Calculated properties

DFT-PBE run on hexagonal Laves phase zirconium dialuminide, wavelength: 250, thickness: 10 finished: chroma √(a*² + b*²) = 1, solar absorptivity of a planar surface = 42 %, daylight transmission through a film of thickness 10 nm = 17 %, width of the energy window where the principal components of Re ε differ in sign = 0.00 eV
r2SCAN+rVV10 run on BaAg2Se2 [P63/mmc] finished: E_f = -1.0 eV per atom